Calculated properties

HSE06-D3(BJ)//r²SCAN+rVV10 gives the reaction O-AlMe(OiPr)* + NH3 → O-AlMe(NH2)* + iPrOH (co-reactant's ligand exchange; following O-H* + AlMe2(OiPr) → O-AlMe(OiPr)* + CH4; the grafted Al is bonded to one O and one OH of the surface) on (101) face of α-cristobalite (SiO2) bearing 4.9 single silanols (≡Si–OH) per square nanometre (slab area 1.63 nm² per cell) (remark: r2SCAN+rVV10 missed its lab check on barriers) a reaction barrier with respect to the adsorbed initial state of 0.66 eV, a transition-state energy relative to the separated reactants of -0.20 eV and an activation barrier for the reverse reaction, starting from the adsorbed products of 0.04 eV.